Simulation summary

compound  case  method  remark  ΔE_seg of Y from the middle of the slab (favorable if < 0) [eV per Y]
isolated slab with 6 metal-atom layers built from bulk antipolar Pbca Hf0.5Zr0.5O2 in the (001) orientation  indexed on a 10.0 × 5.2 × 5.1 Å cell, Hf and Zr in alternate planes, bare, doped with 2 Y for Hf and 1 O vacancy per 53 Å² cell, dopants in the second cation layer  r2SCAN on r2SCAN+rVV10 geometries  the same calculation in r2SCAN+rVV10 missed its lab check; includes a lasting rearrangement of the host; includes a rearrangement of a face with the dopants in the middle  -0.501
polar o-phase (Pca21) HfO2 (111) film with 6 layers of metal ions and vacuum on both sides  polar axis c, with 1 × (OH⁻ added on the positive face and H⁺ added on the negative face), doped with 2 Y for Hf and 1 O vacancy per 45 Å² cell, dopants in the outermost cation layer at the polarization's negative face  one-shot HSE06 on r2SCAN+rVV10 orbitals and geometries  the same calculation in r2SCAN+rVV10 missed its lab check; includes a lasting rearrangement of the host  -0.785